First-principles data

Task: estimate the r2SCAN with a full core hole result for an O atom (neighbours Ga at 1.81 Å (which has 4 O), Zn at 1.96 Å (4 O), Zn at 2.08 Å (5 O)) in amorphous gallium-zinc oxide (1:5 Ga:Zn) (defect-free, quenched sample 6, rearranged to a lower form, 1 eV broadening, energy scale calibrated to ZnO's measured peak) (remark: not checked against measurements; a learned potential made the glass).
Answer: σ$_{peak}$ (O K-edge absorption, 1st of 2 peaks) 1.08 Mb and absolute height of the 2nd of 2 peaks in the oxygen K-edge absorption spectrum 0.48 Mb

Task: estimate the r²SCAN result for Ni segregant at the N-terminated Rh(111)/TiN(111) coincidence interface (one solute atom per 1.00 nm², matched at 16:13 surface cells, rotated by 13.9°, TiN strained by -0.4% and -0.4%) (remark: this method missed its lab check; an idealized interface, with no sites tried inside the TiN; the host has moments that may be an artifact).
Answer: free-surface minus interface segregation energy per solute atom (Rice-Wang, negative = embrittling), with the solute on the Rh fracture surface 0.20 eV and work of separation with solute minus that without, per area (solute on the Rh side of the fracture) 0.03 J m-2